Formula, System, Theory, Remark, Result
B1 ZrN, rhodium on the zirconium site (RhZr), DFT (PBEsol), it may have changed its form; not checked against measurements, "ΔEf at -2% biaxial strain in the (001) plane -41 meV; ΔEf at +2% biaxial strain in the (001) plane -263 meV; strain-induced shift in formation energy, uniaxial stress along [100], ε = -1% -23 meV"
rhombohedral AlLaO₃, "strontium-strontium pair (SrLa–SrLa), lowest-energy structure taken separately for each charge", HSE06 hybrid DFT, "rough, as the host's stress is far from linear; the pair may not be bound; it may have changed its form; not checked against measurements", "ΔE_form (-2% biaxial strain, (001) plane, q = -2, EF at VBM) -16 meV"